r2SCAN+rVV10 predicts that Pb2Pa2O7 [Fd-3m] has an energy of formation of -2.9 eV/atom.